Simulation summary

When hexagonal MoIrSi [No. 189] is calculated with MACE-MPA-0 (machine-learned potential), the formation energy is -0.5 eV per atom. When orthorhombic Cu2SnTe3 [No. 44] (+1.5% equibiaxial strain in (010)) is calculated with TM, the density of states within about 0.2 eV of the Fermi level is 0.130 states/eV per atom. When trigonal Sc2Ti3N4 [No. 164] is calculated with LDA (remark: doubtful), the density of states within about 0.2 eV of the Fermi level is 0.421 states/eV per atom. We ran rMS-RPBEl on hexagonal Mn3ZnC2 [No. 194] (moments aligned ferromagnetically) and found that its density of states within about 0.4 eV of the Fermi level is 0.474 states/eV per atom, its spin polarisation near the Fermi level is -25.76 % and its largest spin moment on one atom is 2.297 μB. When monoclinic CsAlSe2 [No. 15] is calculated with GGA-PBEsol, the theoretical smallest direct gap is 2.796 eV. We ran r²SCAN on monoclinic ordered AgGaSe0.25S0.25Te1.5 [No. 6] (remark: doubtful: it includes the strain energy of another functional's geometry) and found that its formation energy is -0.2 eV per atom. In experiments on unstrained V3Au (A15, Pm-3n), the band gap is 0 eV (a metal, no gap). We ran HSE on A15 V3Au [No. 223] (-0.75% equibiaxial strain in (111)) and found that its theoretical band gap is 0.0 eV. When Ba2CdBr6 [P-31m] is calculated with HSE (remark: doubtful: it includes the strain energy of another functional's geometry), the formation energy is -1.9 eV per atom. We ran LDA on Heusler NbCo2Sn and found that its density of states within about 0.2 eV of the Fermi level is 1.219 states/eV per atom, its mean Fermi velocity is 1.698 10⁵ m/s, its spin polarisation near the Fermi level is -56.18 % and its largest spin moment on one atom is 0.652 μB. When orthorhombic TaVGe [No. 74] is calculated with HSE, the elastic Debye temperature is 409.2 K. When tetragonal Sc2FeAl4Ge2 [No. 139] is calculated with LAK, the theoretical band gap is 0.0 eV. We ran r2SCAN+SOC on monoclinic Hf3Si5Ge [No. 5] and found that its formation energy is -0.4 eV per atom. We ran r²SCAN on orthorhombic gallium vanadate [No. 63] (ε_[100] = +1.5%, uniaxial) and found that its theoretical smallest direct gap is 3.523 eV. We ran rVV10 on C7H5F2NO [P21] (at 4 GPa) (remark: without LO-TO splitting) and found that its highest zone-center phonon is 3189 cm⁻¹. We ran PET-OMat-S (machine-learned potential) on inverse Heusler Fe2CoGe (uniaxial strain ∥ [001]: +2%, transverse dimensions constant) and found that its energy relative to the unstrained cell is 3.623 meV/atom and its uniaxial stress, positive in tension is 4.811 GPa. When trigonal Nb3TiC2Sn2 [No. 156] is calculated with r²SCAN, the bulk modulus is 159 GPa. We ran HSE on hexagonal BaMn4O7 [No. 176] (remark: not the ground state) and found that its largest spin moment on one atom is 4.062 μB. We ran PBEsol+DMFT on Sc5Co4Pb [P4/mmm] and found that its largest lasting moment of a d shell in the paramagnet is 0.222 μB, its largest instantaneous moment of a d shell is 1.419 μB and its mass enhancement of the quasiparticles is 1.323. We ran r²SCAN on rhombohedral Fe3Pb2 [No. 166] and found that its density of states within about 0.2 eV of the Fermi level is 0.513 states/eV per atom, its spin polarisation near the Fermi level is -16.20 % and its largest spin moment on one atom is 2.594 μB. When Cd3MgO [Pm-3m] is calculated with r²SCAN, the density is 6.268 g/cm³, the mean distance to the nearest neighbour is 2.513 Å, the lattice constant a is 4.642 Å and the mean distance from the Cd site to its 2 nearest neighbours is 2.321 Å. When tetragonal ordered BaMo0.5W0.5O4 [No. 82] is calculated with HSE06+BSE, the binding energy of the lowest direct exciton is 2.216 eV, the energy of the lowest bright exciton is 4.636 eV and the refractive index at 589 nm with excitons is 1.932. We ran SevenNet-0 (machine-learned potential) on tetragonal ordered Cd0.2Mg0.8O [No. 139] and found that its formation energy is -2.3 eV per atom. We ran r²SCAN on monoclinic MgCd2Sc6In3 [No. 12] and found that its lattice constant a is 10.02 Å, its lattice constant b is 7.071 Å, its lattice constant c is 7.907 Å, its density is 5.384 g/cm³, its mean distance to the nearest neighbour is 3.032 Å and its β of the conventional cell is 108.1 °. When KIrS2 [R-3m] is calculated with LDA (remark: without LO-TO splitting), the highest zone-center phonon is 351 cm⁻¹.